Computed values

* Pb₂Si₃C₅ (space group C2, monoclinic): revPBE computed band gap 1.70 eV
* ordered AgGa₀.₅Al₀.₅O₂ (space group C2/m, monoclinic): HSE06@PBE computed band gap 1.64 eV
* ordered Sn₀.₇₅Si₀.₂₅O₂ (space group C2/m, monoclinic): DFT-LDA computed band gap 1.04 eV
* MoSTe (space group R3m, rhombohedral), -2.4% biaxial strain in the (0001) plane: HSE06@PBE computed band gap 0.99 eV
* ordered NaSbTe₀.₅Se₁.₅ (space group Pm, monoclinic): HSE06@PBE computed band gap 1.23 eV
* α-CsPbBr₃: WC computed band gap 1.45 eV
* ZnSiO₃ (space group Imm2, orthorhombic), started as Imm2: PBE0@PBE computed band gap 5.27 eV
* MoTi (space group Pm-3m): SCAN computed band gap 0.00 eV
* Li₂AuSn (space group F4̄3m, cubic), +2.4% biaxial strain in the (111) plane, other dimensions held: revTPSS computed band gap 0.00 eV
* CdS (space group F-43m), on the lattice of CdSe: PBE0 computed band gap 2.35 eV; vs experiment: unstrained CdS (phase not stated): band gap 2.4 eV (bulk crystal)
* ordered NbAs₀.₅P₀.₅ (space group Cm, monoclinic), +1.6% uniaxial strain along [100]: r²SCAN computed band gap 0.00 eV
* B1 RbCl: GGA-PBE computed band gap 4.84 eV; vs experiment: band gap 8.29 eV